Computed values

Formula & Symmetry & System & Method & Result \\
\hline
hafnium selenide (HfSe$_2$) & - & ultrathin sheet, two layers, turned 180°, Se over Se & PBE+D3(BJ) & unit-cell edge length a 3.632 Å; nearest-neighbor distance averaged over all atoms 2.691 Å; geometric thickness (center to center of the outermost atoms) 10.35 Å; vertical separation of the two layer centers 6.975 Å \\
Co$_2$AgPd intermetallic & P$\bar{6}$m2, #187 & 2 + 2 superlattice & PET-OMat-S (machine-learned potential) & E$_f$ 0.3 eV atom⁻¹ \\